Simulation summary

amorphous 3:1:2 indium-gallium-zinc oxide, O atom (bonded to 3 In and 1 Zn; to 2 In and 1 Zn without the defect; 2.50 Å from the defect) at interstitial H (charge -1; as H on metal; nearest metals In at 1.9 Å, In at 2.0 Å, Zn at 2.3 Å, Zn at 2.8 Å and In at 3.2 Å) by LAK on r2SCAN geometries (remark: such values missed their lab check; a learned potential made the glass; usually not the lowest form at this charge) → oxygen-17 quadrupolar coupling C_Q 3.04 MHz
clean amorphous Al2O3, O atom (bonded to H and C, and to Al of the surface) of intact adsorbed MeOH, adsorption density 0.90 nm⁻² by r2SCAN+rVV10 (remark: one small patch, and a learned potential made the glass; at best metastable, as a reacted form is lower) → O–H bond length 0.97 Å, O–C bond length 1.45 Å, length of the O-Al bond to the substrate 1.93 Å, height along the surface normal, measured from the adsorbate-free slab's topmost heavy atom 0.3 Å
the gas-phase reaction WCl5 + SiH3OH → W(OSiH3)Cl4 + HCl, second reactant: a molecular model of a lone silanol, in its smallest model; surface modeled: silica by ωB97X-D3(BJ) → interatomic distance R(W-O) of the newly created bond in the first product 1.80 Å, W-O Mayer BO (bond formed, product 1) 1.26, net atomic charge of W in the first product by Hirshfeld partitioning 0.60 e, new H–Cl bond length in the second product 1.28 Å, MBO of the newly formed H–Cl bond in product 2 0.99
(Na, Ta) co-substituted perovskite SrTiO3 (2 Na on Sr sites and 2 Ta on Ti sites per 8 formula units), a single quasirandom cell relaxed at zero stress, Cm, a ≤ b ≤ c in the pseudocubic frame, one domain at 0 K, clamped strain by LDA (remark: the same calculation in r2SCAN+rVV10 missed its lab check; the field probably drives it into or near another form; the cell is polar, so this may be a frozen ferroelectric's response; omits the quantum motion that keeps real SrTiO3 non-polar) → effective dielectric constant along the c axis over a ±1 MV/cm field range 179, P_ind (1 MV/cm, c axis, stiffer polarity) 8.04 μC/cm², energy-storage density W at E = 1 MV/cm (E ∥ c, stiffer polarity) 3.64 J/cm³, field-induced polarisation along c at 1 MV/cm, softer sense 23.40 μC/cm², energy stored per unit volume at 1 MV/cm with the field along c in the more easily polarised sense 12.10 J/cm³